First-principles data

compound & space group & case & method & remark & result \\
\hline
monoclinic ZrO2 & P21/c & Ga on Zr's site next to Mg on Zr's site & PBE0 & the host may rearrange around Ga_Zr–Mg_Zr(0) & binding energy ($\mathrm{Ga_{Zr}}^{0}$ + $\mathrm{Mg_{Zr}}^{0}$ → ($\mathrm{Ga_{Zr}}$–$\mathrm{Mg_{Zr}}$)$^{0}$, positive if bound) 1.03 eV \\
Cu2InAlTe4 & I-4 & (101) surface, ending in Cu over Te, from the bulk band edges & r²SCAN+rVV10 & - & IP 4.9 eV \\